1. dangling O bond (O bonded to only one Si) near the amorphous SiO₂/single-layer MoS₂ interface, 2.4 Å into the amorphous SiO2 from interface 2, total charge 0, reaction: O-H → bare O + H on a nearby anion: RPBE (remark: one path at one site in one model; not checked against measurements) forward barrier 2.30 eV, reverse barrier 0.23 eV, reaction energy (final less initial state) 2.07 eV
2. N dangling bond (backed by three Si) near the interface of Si3N4 on Si(111), 5.2 Å into the amorphous Si3N4 from interface 1, total charge 0, reaction: N-H + H′2 → N-H′ + HH′: RPBE (remark: one path at one site in one model; not checked against measurements) forward barrier 1.45 eV, reverse barrier 1.46 eV, reaction energy (final less initial state) 0.00 eV
3. a Si dangling bond (backed by one Ge, one O and one Si) near the interface of HfO2/SiO2 on Si0.5Ge0.5(001) strained to Si, 0.4 Å into the Si0.5Ge0.5 from interface 4, the lower (001) face of Si0.5Ge0.5 against SiO2, total charge 0, reaction: Si-H + H2O → Si-OH + H2: r²SCAN+rVV10 (remark: one path at one site in one model; not checked against measurements) forward barrier 2.41 eV
4. silicon dangling bond with one oxygen and two silicon neighbors close to the interface of a HfO₂/SiO₂ bilayer on Si(001) (model 2), 0.5 Å into the Si from interface 1, the upper (001) face of Si against SiO2, total charge 0, reaction: Si• + HF → Si-F + H: HISS (remark: one path at one site in one model; the released atom ends up bonded, not free; an end point may not be fully relaxed; the reactants have a lower arrangement; not checked against measurements) forward barrier 1.13 eV, reaction energy (final less initial state) -2.15 eV
5. unsaturated bond on a Si atom bonded to three O atoms, close to the interface of SiO₂ on Si(110), 4.3 Å into the amorphous SiO2 from interface 2, total charge 0, reaction: Si-H + H′2 → Si-H′ + HH′: r²SCAN+rVV10 (remark: one path at one site in one model; the same calculation in HSE06 missed its lab check) forward barrier 2.41 eV, reverse barrier 2.50 eV, reaction energy (final less initial state) -0.09 eV
6. a Ga dangling bond (backed by three N) near the interface of SiO2 on the polar faces of Al0.25Ga0.75N, 0.6 Å into the Al0.25Ga0.75N from interface 1, the metal face, (0001), of Al0.25Ga0.75N against SiO2, total charge 0, reaction: Ga• + H2O → Ga-OH + H: RPBE (remark: one path at one site in one model; the released atom ends up bonded, not free; more than one step, with one saddle converged; not checked against measurements) forward barrier 1.45 eV
7. Ga dangling bond back-bonded to three N atoms near the Al₂SiO₅/GaN(0001) interface, 0.9 Å into the GaN from interface 1, the Ga face, (0001), of GaN against Al2SiO5, total charge 0, reaction: Ga-H + H′2 → Ga-H′ + HH′: hybrid DFT (HSE06) (remark: one path at one site in one model; not checked against measurements) forward barrier 0.94 eV, reverse barrier 0.68 eV, reaction energy (final less initial state) 0.26 eV
8. V_N near the interface of coherently strained Al₀.₂₅Ga₀.₇₅N on GaN(0001), 3.5 Å into the Al0.25Ga0.75N from interface 1, the Ga face, (0001), of GaN against Al0.25Ga0.75N, total charge +1, reaction: the N vacancy + H2 → 2 H on its cations: DFT (r2SCAN) (remark: one path at one site in one model; the H2 is bound to the site; not checked against measurements) forward barrier 0.14 eV, reverse barrier 1.84 eV, reaction energy (final less initial state) -1.70 eV
9. near-interface Si dangling bond with two C and one N back-bonds at nitrided SiO2 on 4H-SiC(11-20), 0.6 Å into the 4H-SiC from interface 1, total charge 0, reaction: Si-H + NH3 → Si-NH2 + H2: r²SCAN+rVV10 (remark: one path at one site in one model; the bonds that change differ from those named; not checked against measurements) forward barrier 0.87 eV, reverse barrier 1.55 eV
10. Si DB backed by three O atoms near the Si₀.₇₅Ge₀.₂₅(110)/SiO₂ interface, Si₀.₇₅Ge₀.₂₅ strained to Si, 4.3 Å into the amorphous SiO2 from interface 2, total charge 0, reaction: Si• + HCl → Si-Cl + H: LC-ωPBE (remark: one path at one site in one model; an end point may not be fully relaxed; a higher saddle may be missing; not checked against measurements) forward barrier 1.19 eV, reverse barrier 2.10 eV
11. (Ga2Al)≡N• dangling bond near the Si₃N₄/polar Al₀.₂₅Ga₀.₇₅N interfaces, 0.9 Å into the Al0.25Ga0.75N from interface 2, the N face, (000-1), of Al0.25Ga0.75N against Si3N4, total charge 0, reaction: N-H + H′2 → N-H′ + HH′: hybrid DFT (HSE06) (remark: one path at one site in one model; not checked against measurements) forward barrier 2.09 eV, reverse barrier 2.09 eV, reaction energy (final less initial state) 0.00 eV
12. germanium dangling bond with two O back-bonds and one Ge back-bond near the GeO₂/Ge(001) interface (model no. 2), 1.1 Å into the amorphous GeO2 from interface 1, total charge 0, reaction: Ge-H + H2O → Ge-OH + H2: hybrid DFT (HSE06) (remark: one path at one site in one model; an end point may not be fully relaxed; more than one step, with one saddle converged; not checked against measurements) forward barrier 1.37 eV